Simulation summary

Within MGGAC, a carbon substitutional on nitrogen (site 1 of 8) in tetragonal ZrTiN2 [P4mm] (doped with 12.5% carbon) is found to have a density of states within about 0.4 eV of the Fermi energy of 0.392 states/eV per atom.
Within r²SCAN, a neutral vacant nickel site (site 5 of 5) in tetragonal FeNi14Si [P4/mmm] (periodic cell with 32 atoms) is found to have a density of states within about 0.4 eV of the Fermi energy of 0.959 states/eV per atom, a spin polarization near EF of -63.66 %, a net spin magnetization integrated over the cell of 22.83 Bohr magnetons and a largest local magnetic moment (spin contribution) of 3.189 Bohr magnetons.